## SiH2Cl2 on the fluorinated (001) surface of monoclinic ZrO2 carrying 7.5 bridging F atoms per nm², 0.93 intact molecules per nm²
r²SCAN+rVV10 results
remark: at best metastable, as a reacted form is lower in r2SCAN+rVV10
d_min(Cl_ads-Zr_surf): 2.85 Å
maximum adsorption-induced Si–Cl bond length change: 0.061 Å
maximum adsorption-induced Si–H bond length change: -0.009 Å